DFT results

r2SCAN predicts that Zn2GeSiN4 (P21) has a c_V(298 K) of 0.463 J/(g K).